First-principles data

| crystal | symmetry | functional | result |
|---|---|---|---|
| CdGaMoO4 | #160 | r²SCAN+U | heat of formation -1.80 eV/atom |
| AuInTe2 | I-42m | DFT-r2SCAN | V/N 34.9 A^3/atom |